[HSE06 ΔSCF on r2SCAN+rVV10 geometries] clean monoclinic HfO2(-111) slab, surface Hf atom (bonded to 6 O, and to F of the adsorbate; 0.8 Å below the adsorbate-free surface's top heavy atom) beside intact adsorbed MoF6, at a coverage of 0.76/nm² (remark: its lab check passed, but had no case like this; its calibration, in a metal, may not carry over; at best metastable, as a reacted form is lower; less sure for a transition metal in a compound): Hf 4f7/2 binding energy (referenced to the vacuum level of the adsorbate-free surface, calibrated to one measured line) = 21.51 eV